Q: What does a fit to the RPA's screening (on r2SCAN's bands) give for AgCs2S4V [Fddd]?
A: The inverse screening length μ is 1.21 Å⁻¹.

Q: What does r2SCANh give for Bi7Ga16TaS32 [I4]?
A: The atomic volume is 24.6 Å^3/atom.